Calculations on Li adatom on freestanding h-BN monolayer with a one-ring, six-atom pore, 6 rim atoms each bonded to one H with rev-vdW-DF2 on r2SCAN+rVV10 geometries (remark: not checked against measurements) yield a through-sheet diffusion barrier from where the atom lands of 0.47 eV.
With HSE06+rVV10 on r2SCAN+rVV10 geometries, we obtain for Pd adatom on free-standing 1H-MoTe2 monolayer with a Mo monovacancy (remark: not checked against measurements; a trap on the path costs more to leave; leaving the opening costs more) a through-sheet diffusion barrier from where the atom lands of 0.34 eV.
With RPBE on r2SCAN+rVV10 geometries, we obtain for single Sr atom on unsupported 1H-phase MoS2 monolayer with a Mo vacancy and three of the S atoms bonded to it also missing, cut from the upper face (remark: not checked against measurements; leaving the opening costs more) a through-sheet diffusion barrier from above, starting at the landing site of 2.14 eV and an energy barrier for penetration through the sheet from below, measured from the landing site of 2.17 eV.
Calculations on one W atom adsorbed on 2% biaxially tensile-strained free-standing pristine monolayer 1H-WSe2 with RPBE on r2SCAN+rVV10 geometries (remark: not checked against measurements; the top is a crossing of two electronic states; a trap on the path costs more to leave; assumes that the spin changes freely) yield a through-sheet diffusion barrier from where the atom lands of 0.27 eV.
Calculations on lone molybdenum adatom on suspended monolayer graphene with a single C vacancy whose 3 bordering atoms are all nitrogen substitutionals with rev-vdW-DF2 on r2SCAN+rVV10 geometries (remark: not checked against measurements; leaving the opening costs more) yield a through-sheet diffusion barrier from where the atom lands of 2.48 eV.
With HSE06-D3(BJ) on r2SCAN+rVV10 geometries, we obtain for a lone N atom on a single substrate-free layer of pristine 2D h-BN (remark: r2SCAN+rVV10 missed the one such barrier measured; bonds of the sheet break open; the atom probably desorbs more easily than it passes; changing places with one of the sheet's atoms may be far easier; changing places with one of the sheet's atoms is probably far easier; partly strain, at r2SCAN+rVV10's lattice constant) a permeation barrier across the sheet relative to the landing site of 2.62 eV.
Calculations on one Ir atom on free-standing pristine monolayer h-BN, at 4% biaxial tension with r2SCAN+rVV10 (remark: not checked against measurements) yield a through-sheet diffusion barrier from where the atom lands of 3.49 eV.
Calculations on single Ga atom on unsupported 1H-phase WS2 monolayer with a W vacancy and three of the S atoms bonded to it also missing, cut from the upper face with RPBE on r2SCAN+rVV10 geometries (remark: not checked against measurements; a trap on the path costs more to leave; from below, a trap on the path costs more to leave; leaving the opening costs more) yield a through-sheet diffusion barrier from above, starting at the landing site of 0.64 eV and an energy barrier for penetration through the sheet from below, measured from the landing site of 0.60 eV.
With RPBE on r2SCAN+rVV10 geometries, we obtain for one Mo atom on suspended single-layer 1H-WSe2 with one O substituting for Se on the upper side (remark: not checked against measurements; assumes that the spin changes freely) a through-sheet diffusion barrier from above, starting at the landing site of 0.60 eV and an energy barrier for penetration through the sheet from below, measured from the landing site of 0.59 eV.
Calculations on one Pt atom on free-standing monolayer 1H-WSe2 with a vacancy of one W and three of its Se neighbours (cut from the upper face) with r2SCAN+rVV10 (remark: not checked against measurements; the atom falls into the opening, which then holds it; a hop in from further out wasn't calculated; leaving the opening costs more) yield a through-sheet diffusion barrier from above, starting at the landing site of 0.00 eV and an energy barrier for penetration through the sheet from below, measured from the landing site of 0.00 eV.
Calculations on single Ru atom on freestanding graphene with an alternating N/O-substituted divacancy of 4 rim atoms with r2SCAN+rVV10 (remark: not checked against measurements; the atom falls into the opening, which then holds it; leaving the opening costs more) yield a through-sheet diffusion barrier from where the atom lands of 0.00 eV.
Calculations on one Na adatom on unsupported monolayer graphene bearing a divacancy in the 555-777 configuration with rev-vdW-DF2 on r2SCAN+rVV10 geometries (remark: not checked against measurements) yield a through-sheet diffusion barrier from where the atom lands of 9.07 eV.
Calculations on Ti adatom on free-standing graphene with a 21.8° tilt grain boundary of pentagon-heptagon pairs with rev-vdW-DF2 on r2SCAN+rVV10 geometries (remark: not checked against measurements; assumes that the spin changes freely) yield a through-sheet diffusion barrier from where the atom lands of 4.12 eV.
Calculations on one Sn atom on free-standing graphene with a single C vacancy with rev-vdW-DF2 on r2SCAN+rVV10 geometries (remark: not checked against measurements) yield a through-sheet diffusion barrier from where the atom lands of 4.59 eV.
With rev-vdW-DF2 on r2SCAN+rVV10 geometries, we obtain for one Rh atom on suspended single-layer h-BN with a 21.8° tilt GB made of 5-7 rings, N-N bonded (remark: not checked against measurements; the highest hop lies on one face, not in the crossing) a through-sheet diffusion barrier from above, starting at the landing site of 1.17 eV and an energy barrier for penetration through the sheet from below, measured from the landing site of 1.68 eV.
Calculations on one Mo atom on free-standing monolayer 1H-MoS2 with two S vacancies, one in each face and as close as they can be, at 2% biaxial tension with HSE06+rVV10 on r2SCAN+rVV10 geometries (remark: not checked against measurements; leaving the opening costs more) yield a through-sheet diffusion barrier from where the atom lands of 1.80 eV.
Calculations on isolated Ru atom on substrate-free 1H-WSe2 single layer with two side-by-side through-thickness Se divacancies with HSE06+rVV10 on r2SCAN+rVV10 geometries (remark: not checked against measurements; assumes that the spin changes freely; leaving the opening costs more) yield a through-sheet diffusion barrier from where the atom lands of 0.29 eV.
With HSE06+rVV10 on r2SCAN+rVV10 geometries, we obtain for single Ir atom on freestanding 1T-HfS2 monolayer with two S vacancies at nearest sites on opposite faces (remark: not checked against measurements; leaving the opening costs more) a through-sheet diffusion barrier from where the atom lands of 2.39 eV.
With r2SCAN+rVV10, we obtain for one Cu atom on free-standing graphene with a six-atom hole (one ring) whose 6 rim atoms are replaced by N (remark: not checked against measurements; the atom falls into the opening, which then holds it; leaving the opening costs more) a through-sheet diffusion barrier from where the atom lands of 0.00 eV.
With r2SCAN+rVV10, we obtain for single Al atom on suspended h-BN monolayer with a tetravacancy centred on one N whose 6 edge atoms are substituted by O (remark: not checked against measurements) a through-sheet diffusion barrier from where the atom lands of 0.58 eV.
With HSE06+rVV10 on r2SCAN+rVV10 geometries, we obtain for one Nb atom on suspended graphene with a H-saturated double vacancy, each of its 4 edge atoms bearing one H (remark: not checked against measurements; a trap on the path costs more to leave; leaving the opening costs more) a through-sheet diffusion barrier from where the atom lands of 1.28 eV.
Calculations on single Cd atom on freestanding 1H-WS2 monolayer with one S vacancy in the top S layer with HSE06+rVV10 on r2SCAN+rVV10 geometries (remark: not checked against measurements; assumes that the spin changes freely) yield a through-sheet diffusion barrier from above, starting at the landing site of 6.76 eV and an energy barrier for penetration through the sheet from below, measured from the landing site of 6.58 eV.
With HSE06+rVV10 on r2SCAN+rVV10 geometries, we obtain for isolated Mn atom on substrate-free 1H-WSe2 single layer with two side-by-side through-thickness Se divacancies (remark: not checked against measurements; assumes that the spin changes freely; leaving the opening costs more) a through-sheet diffusion barrier from where the atom lands of 1.55 eV and a trans-sheet penetration energy barrier measured from the deepest adsorption or binding site of 1.79 eV.
Calculations on one Bi atom on a substrate-free 1T-ZrS2 single layer with an isolated S vacancy in the upper atomic plane of S with RPBE on r2SCAN+rVV10 geometries (remark: not checked against measurements; may not be converged) yield a through-sheet diffusion barrier from above, starting at the landing site of 3.37 eV and an energy barrier for penetration through the sheet from below, measured from the landing site of 3.37 eV.